At the r²SCAN level, Pd9Mn2Te (space group P4/mmm, tetragonal) shows a logarithmic derivative of the magnetic moment with respect to volume of 0.24 and a bulk modulus of 156 GPa.